one-shot HSE06 on r2SCAN+rVV10 orbitals and geometries predicts that a free-standing (110) film of 16 cation layers cut from rock salt (Fm-3m) MgO (bare) (remark: not checked against measurements) has a γ<sub>surf</sub> (mean of both faces) of 2.41 J/m² and an energy relative to the bulk rock salt (Fm-3m) phase of 233.0 meV per cation.
Experiment gives InP (F-43m) a defect level below the conduction band of 0.5 eV (for Ti, donor, Ti4+/Ti3+, photoconductivity under hydrostatic pressure). DD-RSH-CAM predicts that titanium replacing indium in zinc-blende InP in No. 216 (remark: less sure for a partly filled d or f shell; this method missed its lab check) has a (+1/0) thermodynamic transition level above the valence band edge of 0.44 eV and a (+1/0) thermodynamic transition level below the conduction band edge of 1.01 eV.
r2SCAN+rVV10 gives the band of the umbrella of SiH3 bonded to Si (one mode per cell) at the reacting site after the step Si2H6(g) → Si2H5* + H* (at the two atoms of one dimer (bare Si and bare Si)) on Si(001)-2×1 with adsorbed H on all spectator sites (A<sub>cell</sub> = 2.4 nm²) (remark: the product may have lower forms) an ω<sub>harm</sub> of 865 1/cm and a harmonic wavenumber after deuteration (H → D) of 641 1/cm.
PBE0-D3(BJ)//ωB97X-D3(BJ) predicts that the gas-phase dissociative ionization e⁻ + SiMeI2 → SiI2⁺ + CH3 + 2 e⁻ (remark: not checked against measurements) has a thermodynamic threshold energy at 0 K of 10.80 eV.
harmonic transition-state theory on optB88-vdW//rev-vdW-DF2 gives the reaction Ru(acac)3* → Ru(acac)2* + acac* on Ru(0001) precovered with 0.6 acac per nm² (1.59 nm² cell, acac: acetylacetonate) (remark: the same calculation in rev-vdW-DF2 missed its lab check on clean surfaces' barriers; the barrier may be too high, as the path starts above the reactants' lowest state; DFT didn't follow the whole path; may be too fast, as any rise to the separated fragments isn't counted) a log10 of the forward rate constant in s⁻¹ at 200 °C of 2.1, a log10 of the forward rate constant in s⁻¹ at 300 °C of 4.0 and a log10 of the forward rate constant in s⁻¹ at 400 °C of 5.3.
r2SCAN+rVV10//rev-vdW-DF2 predicts that surface decomposition of CH<sub>2</sub>CHCHC* to CHCHCHC* + H* on the Al termination of Al<sub>3</sub>Ti(110) (remark: the same calculation in rev-vdW-DF2 missed its lab check) has an activation energy (E<sub>a</sub>) relative to the adsorbed reactant state of 1.44 eV.
HSE06 ΔSCF predicts that an O atom (bonded to 2 Al at 1.75 to 1.91 Å and 1 In at 2.21 Å; 2.5 Å from the defect's centre; 0.9 Å into the amorphous Al2O3 from the interface) at an O vacancy (charge 0; 0.1 Å into the amorphous In3GaZn2O8 from the interface) in a stack of bilayer of a-Al<sub>2</sub>O<sub>3</sub> on top of a-In<sub>3</sub>GaZn<sub>2</sub>O<sub>8</sub> (remark: atoms' shifts narrowly missed their lab check; one small model of the interface; not converged with the cell's size; includes this model's interface dipole) has a core-level shift (CLS) of O 1s from its mean binding energy inside the pristine (defect-free) amorphous In<sub>3</sub>GaZn<sub>2</sub>O<sub>8</sub> of 0.41 eV.
r2SCAN+rVV10 predicts that BCl<sub>3</sub> on aminated m-HfO<sub>2</sub>(001) with 3.8 nm⁻² of bridging NH<sub>2</sub> and 3.8 nm⁻² of bridging OH (adsorbed as the whole molecule, 0.95 per square nanometre) (remark: the surface is metastable, as it has a lower form) has a shortest adsorbate–surface Cl–Hf distance of 2.92 Å, a shortest adsorbate–surface B–O distance of 1.42 Å, a shortest hydrogen bond donated by surface O-H groups, H···Cl distance of 2.09 Å and a largest-magnitude change in B-Cl bond length on adsorption (signed) of 0.211 Å.
ωB97X-D3(BJ) predicts that gaseous GaCl(NMe3)⁺ (doublet, cation of: chloro(trimethylamine)gallium) has a zero-point energy E<sub>ZP</sub> of 3.411 eV.
r2SCAN+rVV10 predicts that a C atom (bonded to H, 2 C and Hf) of intact adsorbed HfCp(NMe2)3 on clean (110) surface of RuAl (adsorbate coverage of 1.00 per nm²) (remark: partly dissociated, with a bond stretched by over 18%; at best metastable, as a reacted form is lower) has a r(C-H) of 1.11 Å, a length of the C–C bond of 1.52 Å, a r(C-Hf) of 2.28 Å and a z coordinate relative to the highest non-hydrogen atom of the slab without adsorbate of 2.5 Å.
LAK on r2SCAN geometries gives a Ga atom (bonded to 4 O; 3.67 Å from the defect) at an O vacancy (charge +2; the missing O was bonded to 2 In and 1 Ga; nearest metals In at 2.1 Å, Ga at 2.5 Å, In at 2.6 Å, In at 3.2 Å and In at 3.3 Å) in a-In-Ga-O (cation ratio In:Ga = 1:1) (remark: such values missed their lab check; a learned potential made the glass; includes a lasting rearrangement of the glass) a C_Q (e²qQ/h) of ⁷¹Ga of 8.1 MHz.
PBEsol (partly with r2SCAN force constants) + T-matrix and Boltzmann transport predicts that lithium at an interstitial site in wurtzite BeO in No. 186 (+1 charge state, 1 × 10²⁰ defects per cm³, excluding scattering by free carriers, isotropic average) (remark: the same calculation in r2SCAN missed its lab check on dopants that give free carriers; the defect's scattering is probably a little low) has a lattice contribution to thermal conductivity at 300 K including boundary scattering with L<sub>b</sub> = 20 nm of 47.5 W m-1 K-1, a lattice contribution to thermal conductivity at 300 K including boundary scattering with L<sub>b</sub> = 100 nm of 113 W m-1 K-1 and a lattice contribution to thermal conductivity at 300 K including boundary scattering with L<sub>b</sub> = 1000 nm of 198 W m-1 K-1.
r2SCAN+rVV10 predicts that a free-standing (110) film of 16 cation layers cut from rock salt (Fm-3m) ZnO (bare) (remark: the same calculation in HSE06 missed its lab check; the k-mesh can miss a band edge) has an average bulk-referenced IP of the two surfaces of 5.63 eV.
ωB97M-V//r2SCAN+rVV10 gives the reaction In(OCH3)* + 2 F* → In vacancy + InF2(OCH3)(g) at a top In atom (originally bonded to 6 F) on InF<sub>3</sub>(01-12) surface (A = 1.17 nm² per surface cell) (remark: not checked against measurements) a desorption energy of the volatile etch product of 5.09 eV.
r2SCAN+rVV10 gives GaMe3 adsorbed on a free monolayer of WS2 (adsorbed as the whole molecule, 0.72 per square nanometre) a deformation energy of the surface of 0.00 eV, a deformation energy of the adsorbate of 0.04 eV, an interaction energy of the deformed adsorbate and surface of -0.53 eV and a non-local dispersion part of the adsorption energy of -0.34 eV.
ωB97M-V//ωB97X-D3(BJ) gives the gas-phase dissociative electron attachment e⁻ + SiMe2(SH) → SiMe2⁻ + SH (remark: not checked against measurements) a thermodynamic threshold energy at 0 K of 2.42 eV.